DFT results

1. CsMnCl3 (space group R-3m): r2SCAN (remark: not the ground state) net spin moment 1.00 μB per atom
2. BaSrFeBiSe6 (space group F-43m): r2SCAN net spin moment 0.42 μB per atom
3. ThCr2Si2-type LaCo2P2 (space group I4/mmm), spins alternating (001) planes: PBEsol (remark: doubtful) net spin moment 0.00 μB per atom; vs experiment: LaCo2P2 (I4/mmm): saturation moment per atom = 0.16 μB
4. Fe2CoNi (space group Pmmm), +2% biaxial strain in the (100) plane: PBE net spin moment 1.82 μB per atom